La4Bi2PN2 (C2/m) by r²SCAN+rVV10 -> volume-normalized absorption cross section of a small nanosphere in water (400–700 nm) 7.8 μm²/μm³, volume-normalized absorption cross section of a small nanosphere in water (700–1350 nm) 7.4 μm²/μm³
Y8Si3PS4 (R-3m) by r2SCAN meta-GGA -> volume-normalized absorption cross section of a small nanosphere in water (400–700 nm) 17 μm²/μm³, volume-normalized absorption cross section of a small nanosphere in water (700–1350 nm) 6.9 μm²/μm³